Computed values

When a surface Ti atom (bonded to 5 O, and to F of the adsorbate; 0.8 Å below the adsorbate-free surface's top heavy atom; one of 2 alike) beside intact adsorbed hexafluorobutadiene on bare anatase-phase TiO₂ (101) substrate (surface coverage 0.86 nm⁻²) is calculated with r²SCAN on r²SCAN+rVV10 geometries (remark: at best metastable, as a reacted form is lower), the atoms-in-molecules (AIM) charge on Ti in the ground state is 2.28 e.

We ran r2SCAN on a Si–Ti defect pair (Si_Zr–Ti_Zr) in monoclinic ZrO₂ (P2₁/c) (charge 0, atom: Ti with 7 O at 1.87 to 2.38 Å and 1 Si at 2.87 Å, part of the defect) and found that its QTAIM atomic charge of Ti in the ground state is 2.29 e.

We ran r²SCAN on r²SCAN+rVV10 geometries on a surface Ti atom (bonded to 3 N, and to 2 F of the adsorbate; 1.0 Å above the adsorbate-free surface's top heavy atom) beside reacted ClF3 (split into ClF2 (on Ti) and F (on Ti)) on (111) surface of TiN with a full NH overlayer where the next nitrogen layer would lie (surface coverage 1.08 nm⁻²) (remark: an idealized termination; other products may be lower) and found that its atoms-in-molecules (AIM) charge on Ti in the ground state is 2.22 e and its Q_Bader of Ti (final state, incl. core-hole charge) is 1.89 e.

We ran r2SCAN on a N–Ti defect pair (N_O–Ti_Hf) in hafnon (HfSiO₄) (charge +1, atom: Ti with 7 O at 1.93 to 2.47 Å and 1 N at 2.16 Å, part of the defect) and found that its QTAIM atomic charge of Ti in the ground state is 2.32 e.